DFT results

Task: estimate the DFT-r2SCAN result for CdCu2SiS4 [No. 121].
Answer: formation energy per atom -0.65 eV/atom

Task: estimate the DFT-r2SCAN result for Al3Ga2Sc3P8 [No. 35].
Answer: longest Al bond length in the first coordination shell 2.386 Å

Q: What does TM give for CdAuBaGe2 [No. 119]?
A: The D(E) averaged from about 0.2 eV below to about 0.2 eV above E_F is 0.283 states/eV per atom.

Task: estimate the DFT-r2SCAN result for Ni5Fe [No. 65] (under uniaxial strain of +4.5% in the [001] direction).
Answer: D(E) averaged from about 0.2 eV below to about 0.2 eV above E_F 0.713 states/eV per atom, electron spin polarization in an energy window around E_F -59.47 % and max. atomic spin moment m_s 3.107 μ_B